Simulation summary

1. TaWSe$_4$ (#12), 2D slab, 2 layers: PBE+D3(BJ) DOS near E$_F$ (about ±0.2 eV) 0.552 states/eV per atom
2. TiCoSi4 (Amm2): r2SCAN meta-GGA DOS near E$_F$ (about ±0.2 eV) 0.535 states/eV per atom
3. ScTaB$_2$ (#31): GGA-PBEsol DOS near E$_F$ (about ±0.2 eV) 0.512 states/eV per atom
4. Al$_3$Sn (#139): GGA-PBEsol DOS near E$_F$ (about ±0.2 eV) 0.422 states/eV per atom, average electron speed at the Fermi level 13.25 10⁵ m/s
5. Fe$_2$O$_3$ (#167): r2SCAN meta-GGA DOS near E$_F$ (about ±0.2 eV) 0.911 states/eV per atom, near-E$_F$ spin polarization -33.53 %, largest single-site spin moment (m$_{max}$) 3.047 μ_B [expt.: Fe2O3 (α, corundum, R-3c): ordered moment 5 μB (for Fe, approximate, neutron diffraction)]
6. CoFe, (110)-oriented slab, about 10 Å thick, with Ag for the outermost Fe: r2SCAN meta-GGA DOS near E$_F$ (about ±0.2 eV) 0.544 states/eV per atom, near-E$_F$ spin polarization -42.48 %, largest single-site spin moment (m$_{max}$) 3.032 μ_B
7. Ti$_2$NbN$_3$(0 0 1) (#139), 19.2 Å film: r²SCAN+rVV10 DOS near E$_F$ (about ±0.2 eV) 0.439 states/eV per atom
8. osbornite (TiN): PW91 DOS near E$_F$ (about ±0.2 eV) 0.427 states/eV per atom, average electron speed at the Fermi level 6.974 10⁵ m/s
9. Si$_2$C(0 1 0) (#20), 3.7 Å film: GGA-PBEsol DOS near E$_F$ (about ±0.2 eV) 0.416 states/eV per atom
10. FeNi6 (C2/m), (100) surface, 8.2 Å film: GGA-PBEsol DOS near E$_F$ (about ±0.2 eV) 1.370 states/eV per atom, near-E$_F$ spin polarization -74.57 %, largest single-site spin moment (m$_{max}$) 2.752 μ_B
11. fcc Cu(1 1 0), 8.9 Å film: GGA-PBE DOS near E$_F$ (about ±0.2 eV) 0.285 states/eV per atom
12. MgCuAl$_2$(0 0 1) (#63), 14.2 Å film: GGA-PBEsol DOS near E$_F$ (about ±0.2 eV) 0.357 states/eV per atom
13. Nb2WRuN3 (Imm2), (100) surface, 8.4 Å film: GGA-PBEsol DOS near E$_F$ (about ±0.2 eV) 0.488 states/eV per atom
14. HfTaNbC$_3$(11$\bar{2}$0) (#156), 4.8 Å film: GGA-PBEsol DOS near E$_F$ (about ±0.2 eV) 0.601 states/eV per atom
15. PtPdGeSi (#26): r2SCAN meta-GGA DOS near E$_F$ (about ±0.2 eV) 0.234 states/eV per atom
16. Sr$_2$AuC, (001)-oriented slab, about 10 Å thick: PBE+D3(BJ) DOS near E$_F$ (about ±0.2 eV) 0.976 states/eV per atom
17. TiMoN$_2$(10$\bar{1}$0) (#164), 7.4 Å film: GGA-PBE DOS near E$_F$ (about ±0.2 eV) 0.596 states/eV per atom
18. YPbPSe (#123): WC DOS near E$_F$ (about ±0.2 eV) 0.044 states/eV per atom
19. In, (0001)-oriented slab, about 14 Å thick, with Cu for the outermost In: DFT-LDA (remark: doubtful) DOS near E$_F$ (about ±0.2 eV) 0.371 states/eV per atom
20. ε-TaN (#189): GGA-PBE DOS near E$_F$ (about ±0.2 eV) 0.093 states/eV per atom
21. CoCu(11$\bar{2}$0) (#187), 7.4 Å film: GGA-PBEsol DOS near E$_F$ (about ±0.2 eV) 1.145 states/eV per atom, largest single-site spin moment (m$_{max}$) 1.847 μ_B
22. rhombohedral Sb (R-3m), (11-20) surface, 8.8 Å film: DFT-LDA (remark: doubtful) DOS near E$_F$ (about ±0.2 eV) 0.177 states/eV per atom
23. Na(0 0 1) (#223), 4.1 Å film: PW91 DOS near E$_F$ (about ±0.2 eV) 0.983 states/eV per atom
24. SnSi$_4$C$_3$Ge$_2$(11$\bar{2}$0) (#160), 5.3 Å film: WC DOS near E$_F$ (about ±0.2 eV) 0.227 states/eV per atom